O vacancy near the interface of monoclinic HfO2(001) on amorphous SiO2, 2.2 Å into the amorphous SiO2 from interface 1, total charge 0, reaction: among the atoms of Si-Si + HCl, a step that breaks Si-Si and Cl-H and forms Hf-Cl, Hf-O, Si-Cl, Si-O and Si-H by RPBE (remark: one path at one site in one model; not checked against measurements) → energy of the initial state relative to the neutral site alone and HCl in the gas 0.38 eV, energy of the final state relative to the neutral site alone and HCl in the gas -0.79 eV
a regular Si-O bond near the interface of amorphous La2O3 on amorphous SiO2, 2.7 Å into the amorphous SiO2 from interface 1, total charge 0, reaction: Si-O + HCl → Si-Cl + H-O by r²SCAN+rVV10 (remark: one path at one site in one model; not checked against measurements) → energy of the initial state relative to the neutral site alone and HCl in the gas -0.45 eV, energy of the transition state relative to the neutral site alone and HCl in the gas 2.46 eV, energy of the final state relative to the neutral site alone and HCl in the gas -0.94 eV